DFT results

monoclinic Ba₄SiF₄ [C2/m, No. 12] by PET-MAD-S 1.6 (machine-learned potential) (remark: without LO-TO splitting) → highest-frequency Γ mode without LO–TO splitting 289 1/cm